Calculations on CrSbO4 [P-421m] with r2SCAN+U yield a bulk modulus of 218 GPa.

Calculations on NaLiGa2S4 [I-4] with HSEsol yield a volume of 21.3 Å³/atom.

Calculations on Ba3Er4O9 [R3] with HSE (remark: 4f levels left out) yield a calculated least direct gap of 5.14 eV.

Calculations on hexagonal B4ScV [P6/mmm, hexagonal] with r²SCAN yield a density of 4.39 g/cm³, an energy above competing phases of -45 meV/atom, a cohesive energy of 6.46 eV/atom and a states at Fermi level of 0.21 per eV per atom.